Computed values

DFT (r2SCAN) gives TaNb2AsO10 (Pm, #6) (-3% uniaxial strain along [010], other dimensions held) an effective mass of electrons of 0.78 m0. DFT (PBEsol) predicts that MgMnTe2 (R3m, #160) (remark: not the ground state; doubtful) has an effective mass of electrons of 3.10 m0. vdW-DF-cx predicts that ZnSnO2 (P4mm, #99) (at 6 GPa) (remark: doubtful) has an effective mass of electrons of 0.43 m0. DFT (PBE) gives CuGaSTe (I212121, #24) (-2.4% biaxial strain in the (010) plane) (remark: doubtful: the gap is so narrow that the bands may be inverted) an effective mass of electrons of 0.06 m0. LAK gives SiGe5N8 (Pm) (-3% biaxial strain in the (001) plane) an effective mass of electrons of 0.32 m0. DFT (PBE) gives AlBP2 (Pm, #6) (+1% uniaxial strain along [001]) an effective mass of electrons of 0.37 m0. DFT-LDA gives As2SiO5 (Cmc21, #36) an effective mass of electrons of 0.66 m0. DFT (PBE) predicts that ordered Mg0.5Zn0.5O (Cm, #8) has an effective mass of electrons of 0.26 m0. WC predicts that Ca2HfSnO6 (Amm2, #38) has an effective mass of electrons of 0.37 m0. DFT (r2SCAN) gives K3Cu3As2 (R-3m, #166) (-3% biaxial strain in the (0001) plane) an effective mass of electrons of 0.31 m0. PBE+D3(BJ) gives MgCdPI (P3m1, #156) an effective mass of electrons of 0.08 m0. DFT (r2SCAN) predicts that ordered Na0.5Li0.5S (P63/mmc, #194) (+2.25% biaxial strain in the (0001) plane, other dimensions held) has an effective mass of electrons of 0.45 m0. DFT (r2SCAN) gives a two-dimensional crystal of LaYGeI2 (+1.5% biaxial strain in its plane) an effective mass of electrons of 0.33 m0. PBE+D3 gives InGaAlP3 (Cm) an effective mass of electrons of 0.16 m0. SCAN predicts that MgCl2 (P42/mnm, #136) has an effective mass of electrons of 0.39 m0. revTPSS predicts that ordered LuGa0.5Al0.5O3 (C2/m, #12) has an effective mass of electrons of 0.36 m0.